First-principles data

| Formula | Symmetry | Case | Theory | Enthalpy of formation [eV per atom] |
|---|---|---|---|---|
| RbAg2VS4 | Ama2 | - | r²SCAN+rVV10 | -0.79 |
| orthorhombic LuY₂H₄ | #71 | - | r2SCAN | -0.63 |
| LiTaN2 | I41/amd | no spin | r2SCAN | -1.28 |
| cubic Ni₇O₈ | #225 | - | PBE+U | -1.09 |
| monoclinic MnW₂Cl₈ | #10 | - | r²SCAN+U+rVV10 | -1.20 |
| Tl3Al2F9 | P-3m1 | - | r2SCAN | -2.98 |
| trigonal Li₂Pt(OH)₆ | #149 | - | r²SCAN+rVV10 | -1.19 |
| orthorhombic CeRuB₄ | #65 | - | r2SCAN | -0.63 |